Simulation summary

Formula & Symmetry & Case & Theory & Remark & Result & experimental value \\
\hline
CaGaPdSr & No. 5 & In atom occupying a Ga lattice site, 1 of 7 replaced & r2SCAN+SOC & doubtful: it includes the strain energy of another functional's geometry & substitution energy 0.13 eV & - \\
AlRu$_{4}$Ti$_{3}$ & - & thin film exposing the (100) face, ~9 Å slab cut parallel to {110} of the cubic parent structure, with Ir occupying the outermost Al sites & HSE & - & calculated E$_{gap}$ 0.00 eV & - \\
SnGe2S3 & P21/m & - & GGA-PBEsol & - & volume 21.9 Å3/atom & - \\
AgAl$_{6}$Sr & No. 123 & - & r2SCAN+SOC & - & volume 20.7 Å3/atom & - \\
Y3NbRu4 & P4/mmm & neutral Ru-on-Nb antisite, 32-atom cell & HSEsol & - & DOS near E$_{F}$ (about ±0.4 eV) 0.436 states/eV per atom & - \\
bcc gold & - & - & OFR2 & - & DOS near E$_{F}$ (about ±0.2 eV) 0.283 states/eV per atom; average band velocity magnitude at E$_{F}$ 13.99 10⁵ m/s & - \\
AsBa$_{2}$BiHg & No. 9 & - & r²SCAN & - & calculated HOMO-LUMO energy gap ΔE$_{HL}$ 0.000 eV & - \\
Cl$_{6}$Cs$_{2}$KRh & No. 225 & (110) facet, t$_{film}$ = 14.9 Å & HSE & - & calculated E$_{gap}$ 3.09 eV & - \\
Cl$_{2}$HTl & No. 11 & 2D sheet, number of layers: 2 & r2SCAN+rVV10 & - & separation of the outermost nuclei along the surface normal 19.09 Å; mean interlayer spacing ⟨d⟩ 10.40 Å & - \\
cubic perovskite TlMnCl3 & Pm-3m & - & r2SCAN+rVV10 & - & largest atomic spin magnetic moment 4.513 μ_B & TlMnCl3 (phase not stated): ordered moment = 4.7 μB (for Mn, 77 K) \\
SnSe & P21/m & sheet, 1 layer & HSE & doubtful: it includes the strain energy of another functional's geometry & formation enthalpy -0.37 eV per atom & - \\
Hf$_{2}$Ta$_{3}$ & No. 12 & (001) facet, t$_{film}$ = 14.5 Å & r2SCAN+rVV10+SOC & - & work function Φ 3.46 eV & - \\
P$_{4}$Ru$_{6}$Sc & No. 187 & neutral Ru antisite on the P site (6-fold site), calculated in a cell of 33 atoms & r²SCAN & - & DOS near E$_{F}$ (about ±0.4 eV) 0.445 states/eV per atom & - \\
AgAu$_{2}$CuSn$_{2}$ & No. 67 & - & r²SCAN & - & DOS near E$_{F}$ (about ±0.4 eV) 0.304 states/eV per atom & - \\
I$_{5}$K$_{3}$Na$_{2}$ & No. 71 & (010) facet, t$_{film}$ = 13.7 Å & HISS & - & conduction band minimum below the vacuum level 1.54 eV & - \\
NiAs-type niobium monosulfide & - & W atom occupying a Nb lattice site, 1 of 24 replaced & r²SCAN & - & unit-cell parameter a 3.293 Å; cell parameter along the c axis 6.621 Å; average distance from the dopant site to its 6 nearest neighbors 2.497 Å; relative change in volume per atom -0.389 % & - \\
CNSTl & No. 57 & (010) facet, t$_{film}$ = 13.3 Å & r²SCAN & - & mean nearest-neighbour (NN) spacing 1.722 Å; geometric slab thickness excluding atomic radii 12.14 Å; min. internuclear distance 1.181 Å & - \\
FeIr$_{3}$Ru & No. 12 & (100) facet, t$_{film}$ = 9.7 Å & r²SCAN & doubtful & work function Φ 4.94 eV & - \\
Cd$_{2}$Hg$_{4}$MgTe$_{7}$ & No. 1 & Al atom occupying a Cd lattice site (site 2 of 2), 1 of 4 replaced & PET-OMat-S (machine-learned potential) & - & substitution energy 0.11 eV & - \\
Ba2CaPt7B2 & C2/m & neutral Pt vacancy (12-fold site), 36-atom cell & r2SCAN-L & - & DOS near E$_{F}$ (about ±0.4 eV) 0.269 states/eV per atom & - \\
KPrTe$_{2}$ & No. 166 & (11-20) facet, t$_{film}$ = 4.6 Å & HSEsol & doubtful: this k-mesh is coarse for a metal & conduction band minimum below the vacuum level 2.70 eV & - \\
CuInBrI3 & P1 & Ga substituting for In, 1 in 5 & r²SCAN & - & unit-cell parameter a 6.199 Å; unit cell dimension b 6.342 Å; cell parameter along the c axis 7.243 Å; average distance from the dopant site to its 4 nearest neighbors 2.530 Å; relative change in volume per atom -1.001 % & - \\
tetragonal manganese mononitride & - & Mg atom occupying a Mn lattice site, 1 of 16 replaced & PBEsol+DMFT & - & long-time d-shell moment in the paramagnet (maximum over sites) 3.741 μ_B; largest unscreened (instantaneous) d-shell local moment 3.914 μ_B & - \\
scandium tantalate & No. 10 & 2D sheet, 1-layer-thick film & HISS+SOC & - & calculated E$_{gap}$ 5.95 eV & - \\
Ag$_{2}$CaLi$_{2}$P$_{2}$ & No. 166 & - & MS-B86bl & doubtful: it includes the strain energy of another functional's geometry & formation enthalpy -0.62 eV per atom & - \\
RhZn2Al6 & P-62m & (10-10) surface, 18.4 Å film & HSE03 & - & calculated E$_{gap}$ 0.00 eV & - \\
Co9Ag7 & P3m1 & Ru substituting for Co (site 2 of 9), 3.7% Ru & r²SCAN & - & DOS near E$_{F}$ (about ±0.4 eV) 0.668 states/eV per atom; spin polarisation of the electronic states near the Fermi level -58.53 %; total spin magnetic moment of the cell 49.73 μ_B; largest atomic spin magnetic moment 2.036 μ_B & - \\
Ba$_{2}$NbO$_{4}$ & No. 139 & (001) facet, t$_{film}$ = 6.6 Å & r²SCAN & - & mean nearest-neighbour (NN) spacing 2.246 Å; geometric slab thickness excluding atomic radii 3.976 Å; min. internuclear distance 1.967 Å & - \\
BaSr4O5 & C2/m & - & DD-RSH-CAM & - & calculated max. energy gap near E$_{F}$ 5.939 eV; calculated HOMO-LUMO energy gap ΔE$_{HL}$ 5.939 eV & - \\
MgO$_{3}$V & No. 63 & Ga atom occupying a vanadium lattice site, 1 of 6 replaced & r2SCAN+rVV10 & - & calculated max. energy gap near E$_{F}$ 1.439 eV; calculated HOMO-LUMO energy gap ΔE$_{HL}$ 0.020 eV & - \\
BiCuO$_{3}$ & No. 14 & - & GGA-PBEsol & - & lowest zone-centre optic mode frequency (negative when imaginary) 40.10 cm^-1 & - \\
ruthenium & - & substitutional Au atom, 1 of 36 replaced & BLYP & - & DOS near E$_{F}$ (about ±0.4 eV) 0.827 states/eV per atom & - \\